Compound  Space group  Case  Theory  Remark  Result  experiment
ZrCoBi  F-43m  +2% uniaxial strain along [110]  r²SCAN  -  calculated band gap 1.11 eV  -
Rb₂AsCl₅  I4mm, tetragonal  -  LDA  -  B_0 18 GPa  -
corundum-type gallium oxide  -  under uniaxial strain of +1.5% in the [11̄00] direction  HSE  -  calculated band gap 4.54 eV  unstrained Ga2O3 (α, corundum, R-3c): band gap = 5.1 eV
Mg₂SeTe  P3m1, trigonal  -  r²SCAN  -  mean atomic volume 29.8 Å³ per atom  -
Pd₄Ni  I4/mmm, tetragonal  under uniaxial strain of -1% in the [110] direction  LDA  -  calculated band gap 0.00 eV  -
CsLiMnTe₂  I4̄m2, tetragonal  -1.6% (001) biaxial strain  HSE  not the ground state  magnetization M 1.00 μB/atom  -
VNiSi  C2/m, monoclinic  -  r²SCAN  -  DOS near E_F (about ±0.2 eV) 0.700 states/eV per atom; isotropically averaged Drude plasma energy 2.995 eV; (ρλ)_avg over directions 15.00 10⁻¹⁶ Ω m²  -
NbCuNi₆  Cmmm, orthorhombic  at 8 GPa  r²SCAN  -  mean atomic volume 11.0 Å³ per atom  -
HfZrSnSe₆  P312, trigonal  -  HSE06+D3(BJ)  -  calculated band gap 0.32 eV  -
Ti3CuAl2  P2/m  -  GGA-PBEsol  -  B_0 126 GPa  -
ScTiAg₈  P4/m, tetragonal  -  OFR2  -  formation energy from the elements -0.09 eV atom⁻¹  -
NaTlFe₂Te₄  C2, monoclinic  -  r²SCAN  doubtful: it relaxed to a cell whose proportions differ from the given one's by over 8%  hole effective mass (harmonic mean over directions) 0.647 m_e; largest single-site spin moment (m_max) 3.372 μ_B  -